Computed values

aqueous [Zr(C2H3O2)(OH)(H2O)5]²⁺ (dodecahedral, singlet, ligand bound by 2 carboxyl O; ligand, in any protonation state: acetate) was studied in B3LYP-D4/C-PCM with no outer waters, where its shortest zirconium–carboxyl oxygen bond length equals 2.225 angstrom, its longest Zr–O(carboxyl) bond length equals 2.332 angstrom, its bond length R(Zr–OH) equals 1.969 angstrom, its distance from Zr to the nearest coordinated water oxygen equals 2.250 angstrom and its Zr–H2O bond length (max) equals 2.293 angstrom.